{"formula": "S-adsorbed Mo(211) (θ = 8.3 S/nm², initially adsorbate-free surface)", "case": "0.97 nm² surface cell", "xc": "r2SCAN+rVV10", "remark": "a rebuilt layer, which a real surface needn't reach; from a provisional projection; r2SCAN+rVV10's magnetism here may be an artefact", "⟨ICOHP⟩ of intact Mo–Mo back bonds, before modification, surface Mo sites taking up 2 added S [eV]": -2.27, "average back-bond ICOHP to Mo after surface modification (unbroken bonds, surface Mo with 2 added S) [eV]": -1.98}